initially bare GaAs(110), then modified (added Cl: 1.5 per nm²), recoil ejection of Cl from the surface, kick along the outward normal to the Cl atom, which has 1 Cl-Ga bond to the surface and is outermost, 1.35 nm² cell at 0 K, one trajectory after a recoil of 4.538 eV / r²SCAN molecular dynamics / atomic-sphere magnetic moment of the Cl at t = 10.45 fs: 0.00 μB / atomic-sphere magnetic moment of the Cl at t = 22.91 fs: 0.00 μB / atomic-sphere magnetic moment of the Cl at t = 37.57 fs: 0.00 μB / atomic-sphere magnetic moment of the Cl at t = 55.09 fs: 0.00 μB / atomic-sphere magnetic moment of the Cl at t = 72.19 fs: 0.34 μB / atomic-sphere magnetic moment of the Cl at t = 99.52 fs: 0.41 μB
aluminum (111) (clean starting surface, added chlorine coverage 1.2 nm⁻²), recoil ejection of Cl from the surface, outermost Cl atom with 1 Cl-Al bond to the surface, 4.799 eV recoil along the outward surface normal, 0.83 nm² cell, 0 K, single trajectory / r²SCAN molecular dynamics (remark: the fragment may still share charge with the slab where its flight was stopped) / atomic-sphere magnetic moment of the Cl at t = 10.26 fs: 0.00 μB / atomic-sphere magnetic moment of the Cl at t = 22.32 fs: 0.00 μB / atomic-sphere magnetic moment of the Cl at t = 36.21 fs: 0.00 μB / atomic-sphere magnetic moment of the Cl at t = 49.36 fs: 0.00 μB / atomic-sphere magnetic moment of the Cl at t = 67.1 fs: 0.25 μB / atomic-sphere magnetic moment of the Cl at t = 83.32 fs: 0.32 μB